First-principles data

rutile TiO2, (111) film strained 25% of the way to the lattice of WO2, space group C2/c, the ideal rutile cell's axes a ≤ b; DFT-LDA (remark: the same calculation in r2SCAN+rVV10 missed its lab check; r2SCAN+rVV10 missed a lab check of how strain shifts anatase's soft mode; undoped rutile TiO2 comes out much too soft); a-axis soft-mode frequency 101 cm-1; frequency of the b-polarised soft phonon 101 cm-1; soft-mode wavenumber along c 86 cm-1; Δε_soft/ε_ion along a 0.23; fractional soft-mode contribution to ε_ion along b 0.23; ratio of the soft-mode dielectric strength to the ionic permittivity along c 0.44
oxygen-deficient Al-doped rutile TiO₂ (2 Ti-site Al and 1 O vacancy in 8 f.u.), most stable configuration found, (101)-oriented film at 50% of the strain needed to lattice-match SnO₂, P1 symmetry, axes of the ideal rutile cell; r2SCAN+rVV10 (remark: this method missed its lab check; the cell is polar, so this may be a frozen ferroelectric's response; r2SCAN+rVV10 missed a lab check of how strain shifts anatase's soft mode; undoped rutile TiO2 comes out much too soft); a-axis soft-mode frequency 242 cm-1; frequency of the b-polarised soft phonon 263 cm-1; soft-mode wavenumber along c 126 cm-1; Δε_soft/ε_ion along a 0.18; fractional soft-mode contribution to ε_ion along b 0.15; ratio of the soft-mode dielectric strength to the ionic permittivity along c 0.65
perovskite-type SrTiO₃, (111) film clamped to the lattice of SrVO3, space group P-1, pseudocubic axes a ≤ b ≤ c; r2SCAN+rVV10 (remark: this method missed its lab check; r2SCAN+rVV10 missed a lab check of how strain shifts anatase's soft mode; omits the quantum motion that keeps real SrTiO3 non-polar); a-axis soft-mode frequency 77 cm-1; frequency of the b-polarised soft phonon 77 cm-1; soft-mode wavenumber along c 77 cm-1; Δε_soft/ε_ion along a 0.64; fractional soft-mode contribution to ε_ion along b 0.61; ratio of the soft-mode dielectric strength to the ionic permittivity along c 0.30
perovskite-type SrTiO₃, (001) film, -2% epitaxial strain, I4cm structure, pseudocubic cell with a ≤ b; r2SCAN+rVV10 (remark: this method missed its lab check; the cell is polar, so this may be a frozen ferroelectric's response; r2SCAN+rVV10 missed a lab check of how strain shifts anatase's soft mode; omits the quantum motion that keeps real SrTiO3 non-polar); a-axis soft-mode frequency 150 cm-1; frequency of the b-polarised soft phonon 150 cm-1; soft-mode wavenumber along c 137 cm-1; Δε_soft/ε_ion along a 0.38; fractional soft-mode contribution to ε_ion along b 0.38; ratio of the soft-mode dielectric strength to the ionic permittivity along c 0.28
rutile-phase TiO₂ with 1 substitutional Sn on the Ti sublattice per 8-formula-unit supercell, Cm phase, epitaxially strained in the (110) plane to match RuO₂, ideal rutile parent axes ordered a ≤ b; DFT (PBEsol) (remark: the same calculation in r2SCAN+rVV10 missed its lab check; functionals disagree on whether it's polar; the cell is polar, so this may be a frozen ferroelectric's response; r2SCAN+rVV10 missed a lab check of how strain shifts anatase's soft mode; undoped rutile TiO2 comes out much too soft); a-axis soft-mode frequency 29 cm-1; frequency of the b-polarised soft phonon 29 cm-1; soft-mode wavenumber along c 30 cm-1; Δε_soft/ε_ion along a 0.53; fractional soft-mode contribution to ε_ion along b 0.53; ratio of the soft-mode dielectric strength to the ionic permittivity along c 0.66
perovskite-phase SrTiO₃ with Hf occupying 1 of the Ti sites in 4 formula units, P1 phase, (111) thin film with -2% in-plane biaxial strain, axes apc ≤ bpc ≤ cpc; DFT (PBEsol) (remark: the same calculation in r2SCAN+rVV10 missed its lab check; for one orientation of the dopants; the cell is polar, so this may be a frozen ferroelectric's response; r2SCAN+rVV10 missed a lab check of how strain shifts anatase's soft mode; omits the quantum motion that keeps real SrTiO3 non-polar); a-axis soft-mode frequency 48 cm-1; frequency of the b-polarised soft phonon 48 cm-1; soft-mode wavenumber along c 199 cm-1; Δε_soft/ε_ion along a 0.64; fractional soft-mode contribution to ε_ion along b 0.68; ratio of the soft-mode dielectric strength to the ionic permittivity along c 0.45
TiO₂ in the rutile structure, (111) film clamped to the lattice of SnO2, space group Cc, the ideal rutile cell's axes a ≤ b; r2SCAN+rVV10 (remark: this method missed its lab check; the cell is polar, so this may be a frozen ferroelectric's response; r2SCAN+rVV10 missed a lab check of how strain shifts anatase's soft mode; undoped rutile TiO2 comes out much too soft); a-axis soft-mode frequency 87 cm-1; frequency of the b-polarised soft phonon 87 cm-1; soft-mode wavenumber along c 91 cm-1; Δε_soft/ε_ion along a 0.37; fractional soft-mode contribution to ε_ion along b 0.37; ratio of the soft-mode dielectric strength to the ionic permittivity along c 0.54
anatase TiO₂ co-doped with 1 W on Ti and 2 N on O sites per 8 formula units, configuration: lowest energy found, stress: zero, space group: Cm, axes: ideal anatase with a ≤ b; DFT (PBEsol) (remark: the same calculation in r2SCAN+rVV10 missed its lab check); a-axis soft-mode frequency 248 cm-1; frequency of the b-polarised soft phonon 154 cm-1; soft-mode wavenumber along c 295 cm-1; Δε_soft/ε_ion along a 0.63; fractional soft-mode contribution to ε_ion along b 0.11; ratio of the soft-mode dielectric strength to the ionic permittivity along c 0.37
a (110) superlattice of rutile TiO2 and GeO2, 1 and 1 cation planes in turn, stress-free, space group Pmmm, the ideal rutile cell's axes a ≤ b; DFT-LDA (remark: the same calculation in r2SCAN+rVV10 missed its lab check; functionals disagree on whether it's polar; undoped rutile TiO2 comes out much too soft); a-axis soft-mode frequency 100 cm-1; frequency of the b-polarised soft phonon 100 cm-1; soft-mode wavenumber along c 25 cm-1; Δε_soft/ε_ion along a 0.16; fractional soft-mode contribution to ε_ion along b 0.16; ratio of the soft-mode dielectric strength to the ionic permittivity along c 0.96
rutile TiO2, (100) film at +1% biaxial strain, space group Pnn2, the ideal rutile cell's axes; DFT (PBEsol) (remark: the same calculation in r2SCAN+rVV10 missed its lab check; functionals disagree on whether it's polar; the cell is polar, so this may be a frozen ferroelectric's response; r2SCAN+rVV10 missed a lab check of how strain shifts anatase's soft mode; undoped rutile TiO2 comes out much too soft); a-axis soft-mode frequency 110 cm-1; frequency of the b-polarised soft phonon 92 cm-1; soft-mode wavenumber along c 107 cm-1; Δε_soft/ε_ion along a 0.99; fractional soft-mode contribution to ε_ion along b 0.99; ratio of the soft-mode dielectric strength to the ionic permittivity along c 1
Sr-substituted anatase TiO₂ with 1 Sr on the Ti sublattice and 1 vacancy on the O sublattice per 12 f.u., lowest-energy configuration found, zero stress, space group P1, axes of the ideal anatase cell with a ≤ b; r2SCAN+rVV10 (remark: this method missed its lab check; the anatase cell is partly reconstructed); a-axis soft-mode frequency 230 cm-1; frequency of the b-polarised soft phonon 59 cm-1; soft-mode wavenumber along c 287 cm-1; Δε_soft/ε_ion along a 0.09; fractional soft-mode contribution to ε_ion along b 0.14; ratio of the soft-mode dielectric strength to the ionic permittivity along c 0.13
rutile-phase TiO₂ with 1 substitutional Si on the Ti sublattice per 8-formula-unit supercell, stress-free, space group C2/m, the ideal rutile cell's axes a ≤ b; DFT (PBEsol) (remark: the same calculation in r2SCAN+rVV10 missed its lab check; undoped rutile TiO2 comes out much too soft); a-axis soft-mode frequency 79 cm-1; frequency of the b-polarised soft phonon 79 cm-1; soft-mode wavenumber along c 114 cm-1; Δε_soft/ε_ion along a 0.13; fractional soft-mode contribution to ε_ion along b 0.13; ratio of the soft-mode dielectric strength to the ionic permittivity along c 0.47
a (001) superlattice of rock-salt MgO and CaO, 1 and 1 cation planes in turn, stress-free, space group P4/mmm, pseudocubic axes a ≤ b; DFT-LDA (remark: the same calculation in r2SCAN+rVV10 missed its lab check); a-axis soft-mode frequency 153 cm-1; frequency of the b-polarised soft phonon 153 cm-1; soft-mode wavenumber along c 138 cm-1; Δε_soft/ε_ion along a 0.91; fractional soft-mode contribution to ε_ion along b 0.91; ratio of the soft-mode dielectric strength to the ionic permittivity along c 0.95
rutile TiO₂–GeO₂ with (110) superlattice ordering, 3 and 1 cation planes in turn, stress-free, space group Pmmm, the ideal rutile cell's axes a ≤ b; r2SCAN+rVV10 (remark: this method missed its lab check; undoped rutile TiO2 comes out much too soft); a-axis soft-mode frequency 171 cm-1; frequency of the b-polarised soft phonon 171 cm-1; soft-mode wavenumber along c 76 cm-1; Δε_soft/ε_ion along a 0.44; fractional soft-mode contribution to ε_ion along b 0.44; ratio of the soft-mode dielectric strength to the ionic permittivity along c 0.13
perovskite SrTiO3 with 1 Mg for Ti and 2 Nb for Ti in 4 formula units, lowest arrangement found, stress-free, space group P1, pseudocubic axes a ≤ b ≤ c; r2SCAN+rVV10 (remark: this method missed its lab check; functionals disagree on how polar it is; the cell is polar, so this may be a frozen ferroelectric's response; omits the quantum motion that keeps real SrTiO3 non-polar); a-axis soft-mode frequency 48 cm-1; frequency of the b-polarised soft phonon 35 cm-1; soft-mode wavenumber along c 35 cm-1; Δε_soft/ε_ion along a 0.26; fractional soft-mode contribution to ε_ion along b 0.20; ratio of the soft-mode dielectric strength to the ionic permittivity along c 0.11
anatase TiO₂ co-doped with 2 La on Ti and 2 F on O sites per 8 formula units, minimum-energy configuration among those examined, no residual stress, sp. gr. P1̄, anatase parent-cell axes (a ≤ b); r2SCAN+rVV10 (remark: this method missed its lab check; the anatase cell is partly reconstructed); a-axis soft-mode frequency 23 cm-1; frequency of the b-polarised soft phonon 82 cm-1; soft-mode wavenumber along c 23 cm-1; Δε_soft/ε_ion along a 0.50; fractional soft-mode contribution to ε_ion along b 0.26; ratio of the soft-mode dielectric strength to the ionic permittivity along c 0.50